Simulation summary

α-cristobalite SiO$_2$(101) slab bearing 4.9 single silanols (≡Si-OH) per square nanometer of surface, band of the bend of OH bonded to Hf and Si (one mode per cell) at the reacting site before the step O-HfI3* + H → O-HfI2* + HI (earlier: HfI4 binds at O-H and loses I as HI), slab model with a cell area of 1.6 nm² / PBEsol (remark: not checked against measurements) / integrated IR absorption intensity per cell, polarised along the surface normal: 100 km/mol